DFT results

* TaAs2 in C2/m, (001) surface, 20.2 Å film: RPBE E_vac − EF 4.80 eV
* Pt6STe5 in Cm, (010) surface, 17.5 Å film: DFT-PBEsol E_vac − EF 4.83 eV
* HfNbAl₆ in C2/m, No. 12, (0 1 0) face, 7.8 Å thin film: DFT-PBE E_vac − EF 4.19 eV
* WNb in Cmmm, No. 65, (1 0 0) face, 8.0 Å thin film: DFT (LDA) E_vac − EF 4.19 eV
* WRuO₄ in Cmmm, No. 65, (1 0 0) face, 13.6 Å thin film: PW91 E_vac − EF 5.73 eV
* face-centered cubic Ir, (0 0 1) face, 15.3 Å thin film: DFT (r2SCAN) E_vac − EF 5.62 eV; vs experimental value: work function = 5.67 eV (fcc, single crystal, (001) face)
* MnNiP in Pnma, No. 62, (0 1 0) face, 6.9 Å thin film: DFT (LDA) E_vac − EF 4.91 eV
* GeSb2Se4 in R3m, sheet, 2 layers: r2SCAN+rVV10 (remark: doubtful) E_vac − EF 5.81 eV
* Cu, (001)-cut slab, with a thickness of about 7 Å: PBE+D3(BJ) E_vac − EF 4.58 eV
* delta-AuSn in P63/mmc, (10-10) surface, 7.5 Å film: DFT-PBE E_vac − EF 4.14 eV
* MgNiO₂ in R-3m, No. 166, (11-20) face, 4.5 Å thin film: DFT (LDA) E_vac − EF 4.18 eV
* Nb3CN2 in Immm, (001) surface, 4.7 Å film: DFT-PBE E_vac − EF 3.62 eV
* ordered Zr₀.₅Ti₀.₅Si in Pmc2₁, No. 26, (0 1 0) face, 10.3 Å thin film: DFT-PBEsol E_vac − EF 3.80 eV
* TaWS₄, La(Ta) in a sheet, 1 in every 6 substituted: DFT-PBEsol E_vac − EF 5.85 eV
* CrTaTe₄ in Pmn2₁, No. 31, atomically thin sheet, 1L: r2SCAN+rVV10 E_vac − EF 4.71 eV
* Ti2Nb5 in C2/m, (110) surface, 13.5 Å film: DFT-PBE E_vac − EF 4.14 eV